Task: estimate the HSE result for IrAgCu2 in Pmm2, no. 25.
Answer: softest optical mode frequency at q = 0 (negative if unstable) 58.90 cm⁻¹

Task: estimate the PET-OMat-S (machine-learned potential) result for InGa5AlP7 in R3m.
Answer: softest optical mode frequency at q = 0 (negative if unstable) 40.17 cm⁻¹, directionally averaged lattice thermal conductivity κ_L at room temperature 31.79 W/m·K, lattice contribution to the thermal conductivity normal to the c axis at room temperature 37.59 W/m·K, c-axis component of the lattice thermal conductivity tensor at room temperature 20.19 W/m·K and Tr(κ_L)/3 at room temperature with zero isotopic mass variance 32.93 W/m·K

Q: What does PBEsol+D3(BJ) give for BiTeF in P3m1 (remark: doubtful: it relaxed to a cell whose proportions differ from the given one's by over 8%)?
A: The softest optical mode frequency at q = 0 (negative if unstable) is 88.60 cm⁻¹.

Task: estimate the PET-OMat-S (machine-learned potential) result for VO2(R) (2.5 GPa) (remark: doubtful: it relaxed to a cell whose proportions differ from the given one's by over 8%).
Answer: softest optical mode frequency at q = 0 (negative if unstable) 168.9 cm⁻¹